Simulation summary

Within DD-PBE0 on HSE06 geometries, Mg_Si–Mg_Si in low quartz (silicon dioxide) (charge -1, spin 1/2, about C1 symmetry, nucleus: Si with 4 O at 1.56 to 1.64 Å, 3.88 Å from the atom with the most spin) is found to have a local spin population from Voronoi analysis of 0.001 electrons.

Within HSE06, Ti_Zr–La_Zr in baddeleyite (zirconium dioxide) (charge -2, spin 1/2, about C1 symmetry, nucleus: Zr with 7 O at 2.05 to 2.32 Å, 3.55 Å from the atom with the most spin) is found to have a local spin population from Voronoi analysis of 0.004 electrons, a PAW-sphere s spin population of the atom of 0.001 electrons and a N_d↑ − N_d↓ in the atom's PAW sphere of 0.003 electrons.